Computed values

According to HSE06 ΔSCF on r2SCAN geometries, an In atom (with a share of the trapped electrons; neighbours O at 2.22, 2.23 and 2.26 Å; H at 1.82 Å; nearest metal In at 2.84 Å; 1.82 Å from the defect) at an O vacancy with one H 2.5 Å away (charge -1; as H on metal; the missing O was bonded to 4 In; the metals nearest to the vacant site are In at 1.9 Å, In at 2.0 Å, In at 2.5 Å, In at 2.7 Å and Ga at 3.6 Å) in amorphous InGaZnO4 of low density (5.53 g/cm³) (remark: not checked against measurements; a learned potential made the glass; metals trap two of the electrons, and in HSE06 such forms are almost never as stable as charge +1; includes a lasting rearrangement of the glass; without the cell's charged background, about 0.2 eV higher per unit of positive charge) has an EB(In 3d) − ⟨EB(In 3d, defect-free film)⟩ of -0.28 eV.
At the r2SCAN ΔSCF level, an In atom (with a share of the trapped electrons; neighbours O at 2.03, 2.26, 2.27 and 2.37 Å; nearest metal Zn at 2.72 Å; 5.41 Å from the defect) at interstitial H (charge -1; as a hydroxyl; nearest metals Zn at 2.4 Å, Zn at 2.4 Å, Zn at 2.6 Å, Zn at 2.8 Å and In at 2.9 Å) in amorphous In-Zn-O with In:Zn = 1:5 (remark: not checked against measurements; a learned potential made the glass; it may ionize in a larger cell; metals trap two of the electrons, and in HSE06 such forms are almost never as stable as charge +1; without the cell's charged background, about 0.2 eV higher per unit of positive charge) shows an EB(In 3d) − ⟨EB(In 3d, defect-free film)⟩ of -0.75 eV.
According to HSE06 ΔSCF on r2SCAN geometries, an In atom (neighbours O at 2.06, 2.10, 2.16 and 2.20 Å; H at 1.92 Å; nearest metal Zn at 2.93 Å; 1.92 Å from the defect) at an O vacancy holding one H (charge +1; as H on metal; the missing O was bonded to 3 In and 1 Zn; nearest metals In at 2.1 Å, Zn at 2.4 Å, In at 2.6 Å, In at 2.7 Å and In at 3.0 Å) in amorphous In-Zn-O with In:Zn = 2:1 (remark: not checked against measurements; a learned potential made the glass; includes a lasting rearrangement of the glass; without the cell's charged background, about 0.2 eV higher per unit of positive charge) has an EB(In 3d) − ⟨EB(In 3d, defect-free film)⟩ of 0.15 eV.
At the LAK ΔSCF on r2SCAN geometries level, an In atom (with a share of the trapped electrons; neighbours O at 2.14, 2.15 and 2.17 Å; nearest metal Ga at 2.69 Å; 1.69 Å from the defect) at an O vacancy (charge 0; the missing O was bonded to 1 In and 2 Ga; nearest metals Ga at 1.6 Å, In at 1.7 Å, Ga at 2.8 Å, Ga at 3.2 Å and Ga at 3.6 Å) in amorphous In-Ga-Zn-O (In:Ga:Zn = 2:3:1) (remark: not checked against measurements; a learned potential made the glass; includes a lasting rearrangement of the glass) shows an EB(In 3d) − ⟨EB(In 3d, defect-free film)⟩ of -0.29 eV.
According to LAK ΔSCF on r2SCAN geometries, an In atom (neighbours O at 2.06, 2.08, 2.08, 2.13 and 2.26 Å; nearest metal In at 3.10 Å; 2.07 Å from the defect) at an O vacancy (charge +2; the missing O was bonded to 2 In and 2 Ga; nearest metals In at 2.1 Å, Ga at 2.2 Å, In at 2.2 Å, Ga at 2.5 Å and Ga at 3.7 Å) in amorphous In-Ga-O with In:Ga = 2:1 (remark: not checked against measurements; a learned potential made the glass; without the cell's charged background, about 0.2 eV higher per unit of positive charge) has an EB(In 3d) − ⟨EB(In 3d, defect-free film)⟩ of 0.19 eV.
According to r2SCAN ΔSCF, an In atom (neighbours O at 2.04, 2.11, 2.23 and 2.25 Å; H at 1.89 Å; nearest metal In at 3.08 Å; 1.89 Å from the defect) at interstitial H (charge -1; as H on metal; nearest metals In at 1.9 Å, In at 2.0 Å, In at 2.9 Å, Zn at 3.1 Å and Zn at 3.4 Å) in amorphous In-Zn-O with In:Zn = 5:1 (remark: not checked against measurements; a learned potential made the glass; usually not the lowest form at this charge; without the cell's charged background, about 0.2 eV higher per unit of positive charge) has an EB(In 3d) − ⟨EB(In 3d, defect-free film)⟩ of 0.13 eV.
At the LAK ΔSCF on r2SCAN geometries level, the nearest metal to an H on metal at an O vacancy holding two H (charge 0) in amorphous In-Ga-Zn oxide (In:Ga:Zn = 3:1:2) (remark: not checked against measurements; a learned potential made the glass; some sites include a lasting rearrangement of the glass) shows a mean In 3d core-level binding-energy shift over 8 In sites (relative to the In mean in the defect-free film) of 0.12 eV, a lowest In 3d binding energy shift among 8 In sites with respect to the In average in the defect-free film of -0.20 eV, an In 3d core-level binding energy shift relative to the In average in the defect-free film (maximum over 8 sites where the atom is In) of 0.45 eV, a 1σ scatter in ΔEB(In 3d) over 8 sites where the atom is In of 0.20 eV, an In 3d core-level binding energy shift relative to the In average in the defect-free film, averaged over the 3 sites bonded to 4 O and 1 H of 0.14 eV and an In 3d core-level binding energy shift relative to the In average in the defect-free film, averaged over the 3 sites bonded to 5 O and 1 H of 0.17 eV.
According to r2SCAN ΔSCF on HSE06 geometries, an In atom (bonded to 4 O at 2.15 to 2.28 Å; 1.9 Å from the defect's centre; 4.1 Å into the amorphous InGaZn4O7 from the interface) at an O vacancy (charge 0; 5.5 Å into the amorphous InGaZn4O7 from the interface) in a stack of amorphous HfO2 on amorphous InGaZn4O7 (remark: atoms' shifts narrowly missed their lab check; one small model of the interface) has an In 3d core-level shift (CLS) referenced to the same atom in the defect-free cell of -0.11 eV.
At the LAK ΔSCF on r2SCAN geometries level, an In atom (with a share of the trapped electrons; neighbours O at 2.10, 2.17, 2.21 and 2.33 Å; nearest metal In at 2.90 Å; 1.83 Å from the defect) at an O vacancy with one H 2.5 Å away (charge -1; as H on metal; the missing O was bonded to 3 In and 1 Zn; the metals nearest to the vacant site are In at 1.6 Å, In at 1.8 Å, Zn at 2.7 Å, In at 2.7 Å and In at 3.3 Å) in amorphous In-Ga-Zn-O (In:Ga:Zn = 5:1:3) (remark: not checked against measurements; a learned potential made the glass; metals trap two of the electrons, and in HSE06 such forms are almost never as stable as charge +1; without the cell's charged background, about 0.2 eV higher per unit of positive charge) shows an EB(In 3d) − ⟨EB(In 3d, defect-free film)⟩ of -0.29 eV.
At the HSE06 ΔSCF on r2SCAN geometries level, an In atom (with a share of the trapped electrons; neighbours O at 2.08, 2.15 and 2.18 Å; nearest metal In at 2.85 Å; 2.3 Å from the defect) at an O vacancy holding one H (charge -1; as H on metal; the missing O was bonded to 1 In and 2 Ga; nearest metals Ga at 1.9 Å, Ga at 2.0 Å, In at 2.3 Å, In at 3.0 Å and Zn at 3.5 Å) in amorphous In-Ga-Zn-O (In:Ga:Zn = 2:1:1) (remark: not checked against measurements; a learned potential made the glass; it may ionize in a larger cell; metals trap two of the electrons, and in HSE06 such forms are almost never as stable as charge +1; without the cell's charged background, about 0.2 eV higher per unit of positive charge) shows an EB(In 3d) − ⟨EB(In 3d, defect-free film)⟩ of -0.55 eV.
According to HSE06 ΔSCF on r2SCAN geometries, an In atom (with a share of the trapped electrons; neighbours O at 2.05, 2.13, 2.18 and 2.19 Å; nearest metal Zn at 2.84 Å; 6.68 Å from the defect) at interstitial H (charge -1; as a hydroxyl; nearest metals Zn at 2.5 Å, Zn at 2.5 Å, Zn at 2.5 Å, Zn at 2.8 Å and Ga at 3.2 Å) in amorphous In-Ga-Zn-O (In:Ga:Zn = 1:1:4) (remark: not checked against measurements; a learned potential made the glass; it may ionize in a larger cell; metals trap two of the electrons, and in HSE06 such forms are almost never as stable as charge +1; without the cell's charged background, about 0.2 eV higher per unit of positive charge) has an EB(In 3d) − ⟨EB(In 3d, defect-free film)⟩ of -0.52 eV.
According to LAK ΔSCF on r2SCAN geometries, an In atom (neighbours O at 2.08, 2.08, 2.09 and 2.15 Å; nearest metal Zn at 3.27 Å; 1.75 Å from the defect) at an O vacancy (charge +2; the missing O was bonded to 4 In; nearest metals In at 1.7 Å, In at 2.5 Å, In at 2.7 Å, In at 2.7 Å and Zn at 3.5 Å) in amorphous In-Zn oxide (In:Zn = 1:1) (remark: not checked against measurements; a learned potential made the glass; the structure isn't a minimum in HSE06; without the cell's charged background, about 0.2 eV higher per unit of positive charge) has an EB(In 3d) − ⟨EB(In 3d, defect-free film)⟩ of 0.48 eV.